DFT results

According to r2SCAN, tetragonal As4 Ga1 In4 Sb1 (space group #119) (-0.75% (001) biaxial strain) has a strain energy per atom of 0.824 meV atom⁻¹ and an average of the two in-plane principal stresses (tension taken as positive) of -0.617 GPa.
According to PBEsol, monoclinic Hf1 O4 Sn1 (space group #11) has a GH of 66.95 GPa, a polycrystalline Young's modulus (Hill) of 176.6 GPa, a ν (Hill average) of 0.319, a polycrystalline longitudinal elastic wave velocity vl of 5.363 km/s and a polycrystalline transverse sound velocity of 2.765 km/s.